Simulation summary

* Sc2ZnO4 (R3m): SevenNet-l3i5 (machine-learned potential) elastic tensor component C44 53.93 GPa, Poisson's ratio (Hill) 0.333, longitudinal acoustic velocity (polycrystalline average) 7.359 km s⁻¹, vt (polycrystal) 3.682 km s⁻¹, elastic Debye temperature θD 528.4 K
* hexagonal diamond Sn (P63/mmc): revPBE elastic tensor component C44 17.05 GPa